1. InGaS2 (P-3m1), neutral S-on-Ga antisite defect (S_Ga), +0.75% biaxial strain in the (0001) plane, 32-atom supercell: PBE+D3(BJ) average nearest-neighbor outward relaxation at the defect site 0.136 angstrom, maximum host-atom displacement 0.652 angstrom
2. Rb (P1), neutral monovacancy (V_Rb) (site 2 of 8), supercell size: 24 atoms: GGA-PBE average nearest-neighbor outward relaxation at the defect site -0.148 angstrom, maximum host-atom displacement 0.517 angstrom
3. GeSi2 (Cm), neutral Ge-on-Si antisite defect (Ge_Si) (site 2 of 8), supercell size: 24 atoms: GGA-PBEsol average nearest-neighbor outward relaxation at the defect site 0.033 angstrom, maximum host-atom displacement 0.039 angstrom
4. ZrRu2 (P63/mmc), neutral Ru vacancy (site 2 of 2), 36-atom cell: GGA-PBEsol average nearest-neighbor outward relaxation at the defect site -0.040 angstrom, maximum host-atom displacement 0.041 angstrom
5. LaAlO3 (Imma), neutral La monovacancy (V_La), supercell size: 40 atoms: GGA-PBEsol average nearest-neighbor outward relaxation at the defect site 0.096 angstrom, maximum host-atom displacement 0.259 angstrom
6. Ba2Sr2MoRuO8 (Amm2), neutral Ba monovacancy (V_Ba) (site 1 of 2), supercell size: 28 atoms: GGA-PBE average nearest-neighbor outward relaxation at the defect site 0.057 angstrom, maximum host-atom displacement 0.184 angstrom
7. Ta2Nb2C3 (R3m), neutral Nb monovacancy (V_Nb) (6-fold site), supercell size: 28 atoms: GGA-PBE average nearest-neighbor outward relaxation at the defect site 0.035 angstrom, maximum host-atom displacement 0.087 angstrom
8. Zr4CuHg (P4/mmm), neutral Cu-on-Hg antisite defect (Cu_Hg), supercell size: 24 atoms: GGA-PBE average nearest-neighbor outward relaxation at the defect site -0.045 angstrom, maximum host-atom displacement 0.070 angstrom
9. InAl2N3 (Cmc2_1), neutral N monovacancy (V_N) (next to 3 Al and 1 In), supercell size: 24 atoms: r²SCAN average nearest-neighbor outward relaxation at the defect site -0.005 angstrom, maximum host-atom displacement 0.190 angstrom
10. Ti2TaNbC4 (P2/m), neutral Ti vacancy (site 2 of 2), 32-atom cell: GGA-PBE average nearest-neighbor outward relaxation at the defect site 0.054 angstrom, maximum host-atom displacement 0.105 angstrom
11. B2 ZrRu (Pm-3m), neutral Ru vacancy, 32-atom cell: GGA-PBE average nearest-neighbor outward relaxation at the defect site -0.048 angstrom, maximum host-atom displacement 0.048 angstrom
12. ZrSiC2 (P3m1), neutral Zr vacancy (site 1 of 3), 36-atom cell: GGA-PBEsol average nearest-neighbor outward relaxation at the defect site -0.154 angstrom, maximum host-atom displacement 0.264 angstrom
13. Al2SeS (P-6m2), neutral Al monovacancy (V_Al) (next to 1 Al and 3 S), +1.5% biaxial strain in the (0001) plane of the ordered structure, 32-atom supercell: PBE+D3(BJ) average nearest-neighbor outward relaxation at the defect site -0.432 angstrom, maximum host-atom displacement 0.924 angstrom
14. Al5As4Sb (I-4m2), neutral Al monovacancy (V_Al) (site 2 of 3), supercell size: 30 atoms: GGA-PBEsol average nearest-neighbor outward relaxation at the defect site -0.180 angstrom, maximum host-atom displacement 0.222 angstrom
15. CuSnO2 (Pm), neutral Sn monovacancy (V_Sn) (site 3 of 3), supercell size: 24 atoms: DFT-LDA average nearest-neighbor outward relaxation at the defect site 0.129 angstrom, maximum host-atom displacement 0.316 angstrom
16. W4SSe7 (P3m1), neutral Se vacancy (site 4 of 7), 36-atom cell: PBE+D3(BJ) average nearest-neighbor outward relaxation at the defect site -0.079 angstrom, maximum host-atom displacement 0.088 angstrom